Calculated properties

GGA-PBEsol run on SnGe4S3Te2 in R3m finished: ΔEf = -0.21 eV/atom
GGA-PBEsol run on Fe6BGe2 in P-62m finished: modulus of rigidity (Hill average) = 88.84 GPa, modulus of elasticity (Hill average) = 232.0 GPa, stiffness matrix element C11 = 318.1 GPa, stiffness matrix element C12 = 169.2 GPa, stiffness matrix element C13 = 148.4 GPa, stiffness matrix element C33 = 246.6 GPa
r²SCAN+SOC run on Sn2Zn2LaMg2 in R-3m finished: density of states N(E) averaged over approximately EF ± 0.2 eV = 0.275 states/eV per atom
r2SCAN meta-GGA run on OsTlO3 in R-3, (11-20) surface, 5.4 Å film finished: ionization energy = 3.47 eV
r²SCAN+rVV10 run on Ni7Ge2Si in I4/mmm, (100) face, 7.2 Å slab finished: density of states N(E) averaged over approximately EF ± 0.2 eV = 0.720 states/eV per atom
PET-OMat-S (machine-learned potential) run on SrAg3Ga2 in C2/m finished: ΔEf = -0.25 eV/atom
r²SCAN+SOC run on TaZrC2 in R-3m, vanadium-for-Zr substitution, on 1 of 8 sublattice sites (remark: doubtful: it includes the strain energy of another functional's geometry) finished: substitution energy E_sub = 1.83 eV
optB86b-vdW run on AlYO3, (010) surface slab, around 11 Å in thickness, indices relative to the ordered structure's axes finished: ionization energy = 6.34 eV
mTASK run on InCl3, nanosheet finished: ionization energy = 8.87 eV
r2SCAN meta-GGA run on Zn3Be3SeTe5 in P3m1, Mg-for-Be substitution (site 1 of 3), on 1 of 9 sublattice sites finished: computed largest gap near EF = 1.502 eV, computed energy separation between the highest filled and lowest empty states = 1.502 eV
rMGGAC run on Ag2SiSe3 in Cmc21, (100) surface, 12.0 Å film finished: ionization energy = 5.74 eV
r2SCAN meta-GGA run on Nb2ScB4 in Immm, (010) face, 5.0 Å slab finished: computed Eg = 0.00 eV
GGA-PBEsol run on Zn8S6TeSe in Pm finished: electron band mass = 0.14 m0
r²SCAN+D3(BJ)-ATM run on Ti6CN2 in P42/mnm, (001) face, 9.1 Å slab finished: surface energy γ = 3.16 J m⁻²
r²SCAN+rVV10 run on NiCa6As2 in P-62m, neutral antisite Ni on the As sublattice, 27-atom supercell finished: density of states N(E) averaged over approximately EF ± 0.4 eV = 0.481 states/eV per atom
GGA-PBEsol run on CsPS3 in Immm finished: modulus of rigidity (Hill average) = 4.89 GPa, modulus of elasticity (Hill average) = 12.47 GPa, Poisson's ratio (Voigt–Reuss–Hill average) = 0.274, vL (polycrystal) = 2.320 km/s, vt (polycrystal) = 1.295 km/s, Debye temperature ΘD from the average sound velocity = 138.8 K